{"compound": "dried amorphous SiO2, with strained, exposed Si and 1.4 free OH per nm²", "system": "C atom (in C6H10; bonded to 2 C, and to Si of the surface) of reacted 3-hexyne (inserted into a surface Si-O bond), coverage 0.69 per nm²", "method": "PBEsol ΔSCF on r²SCAN+rVV10 geometries", "remark": "not checked against measurements; one small patch, and a learned potential made the glass; the surface is metastable, as it has a lower form; other products may be lower", "core-level C 1s binding-energy shift (relative to C bonded to 2 C in gaseous hexyne) [eV]": -0.47}
{"compound": "clean Ir(111)", "system": "C atom (in CH3; bonded to 3 H, and to Ir of the surface) of the adsorbed product of the step SiMe3* → SiMe2* + Me* (earlier: SiMe3(NMe2) dissociates at its bond to NMe2), coverage 0.98 per nm²", "method": "RPBE ΔSCF on r²SCAN+rVV10 geometries", "remark": "not checked against measurements; the product may have lower forms", "core-level C 1s binding-energy shift (relative to C bonded to 3 H and Si in gaseous SiMe3(NMe2), after adding the adsorbate-free surface's work function) [eV]": -1.40}